Simulation summary

Q: What does DFT (PBEsol) give for Ba4NiPt7P12 (P-1)?
A: The alloy formation enthalpy from the P21/c parent compounds BaPt$_{2}$P$_{3}$ and BaNi$_{2}$P$_{3}$ is 12.10 meV/atom.

Q: What does DFT (PBEsol) give for Ba$_{4}$Ni$_{7}$PtP$_{12}$ (P-1, no. 2)?
A: The alloy formation enthalpy from the P21/c parent compounds BaPt$_{2}$P$_{3}$ and BaNi$_{2}$P$_{3}$ is 1.631 meV/atom.